{"formula": "Mg2CaHgO4 (magnesium calcium mercury oxide)", "sg": "#160", "case": "at 15 GPa", "xc": "hybrid DFT (HSE06)", "theoretical E_g^dir [eV]": 3.067}
{"formula": "Pd1 Pt3 S3 Te1", "sg": "#6", "xc": "hybrid DFT (HSE06)", "theoretical E_g^dir [eV]": 0.930}
{"formula": "BaSe (barium selenide)", "sg": "#225", "case": "at the lattice parameters of BaS", "expt.": "unstrained BaSe (NaCl structure, Fm-3m): smallest direct gap = 3.66 eV (2 K, at X)", "xc": "GW (G0W0 from PBE)", "theoretical E_g^dir [eV]": 3.122}
{"formula": "Mo4 S7 Se1", "sg": "#6", "case": "(001)-plane biaxial strain: -4.5%, cell clamped out of plane", "xc": "DFT (PBE)", "theoretical E_g^dir [eV]": 0.965}
{"formula": "2H delafossite CuInO2", "xc": "MS2", "theoretical E_g^dir [eV]": 1.163}
{"formula": "K4NaAgCl6 (potassium sodium silver chloride)", "sg": "#65", "case": "[010], [001] shear strain component = +3.38%", "xc": "DFT (PBE)", "theoretical E_g^dir [eV]": 3.514}
{"formula": "PtPdSe4 (platinum palladium selenide)", "sg": "#14", "case": "+2% strain along the [001] axis, no transverse cell relaxation", "xc": "HSEsol", "theoretical E_g^dir [eV]": 1.286}
{"formula": "orthorhombic CaBr2", "xc": "DFT (PBEsol)", "theoretical E_g^dir [eV]": 4.506}
{"formula": "Zr3HfO8", "sg": "P-4m2", "case": "+1% biaxial strain in the (001) plane", "xc": "HSE06@PBE", "theoretical E_g^dir [eV]": 6.085}
{"formula": "NaAgO", "sg": "I4/mmm", "case": "started as I4/mmm", "xc": "WC", "theoretical E_g^dir [eV]": 1.391}
{"formula": "CdS (cadmium sulfide)", "sg": "#186", "case": "at 3 GPa", "expt.": "CdS (sphalerite, F-43m) at ambient pressure: band gap = 2.4 eV", "xc": "PBE0@PBE", "theoretical E_g^dir [eV]": 2.746}
{"formula": "Cu1 I4 Sb1", "sg": "#10", "xc": "DFT (r2SCAN)", "theoretical E_g^dir [eV]": 0.719}
{"formula": "Mo2 Se7 Te1 W2", "sg": "#8", "case": "biaxial ε_∥ = -0.75%, (100) plane", "xc": "GFN1-xTB (tight binding)", "remark": "doubtful: it relaxed to a cell whose proportions differ from the given one's by over 8%", "theoretical E_g^dir [eV]": 1.250}
{"formula": "TaVO5", "sg": "P21/m", "case": "on the lattice of TaNbO5", "xc": "hybrid DFT (HSE06)", "theoretical E_g^dir [eV]": 2.241}
{"formula": "Al4 S1 Se3", "sg": "#156", "case": "biaxial ε_∥ = +2.4%, (0001) plane", "xc": "hybrid DFT (HSE06)", "theoretical E_g^dir [eV]": 2.424}
{"formula": "Ge1 N4 Si2", "sg": "#74", "case": "(001)-plane biaxial strain: -2.4%, cell clamped out of plane", "xc": "DFT (PBE)", "theoretical E_g^dir [eV]": 2.017}